C (Fd-3m), O on C's site next to Sn on C's site, in its lowest form at each charge
functional: DD-r2SCAN
transition level ε(0/−1) measured from the VBM: 3.53 eV
pressure coefficient of ε(0/-1) − E_V: 9 meV/GPa
pressure coefficient of the energy separation from the (0/-1) level up to the CBM: -4 meV/GPa

As on W's site in free-standing monolayer 2H-WSe2
functional: dielectric-dependent range-separated hybrid r2SCAN
remark: such values missed their lab check
transition level ε(+1/0) measured from the VBM: 0.41 eV
transition level ε(+1/0) measured down from the CBM: 2.17 eV
ε(+1/0) − E_vac: -5.36 eV
transition level ε(0/−1) measured from the VBM: 1.38 eV
transition level ε(0/−1) measured down from the CBM: 1.19 eV
ε(0/-1) − E_vac: -4.38 eV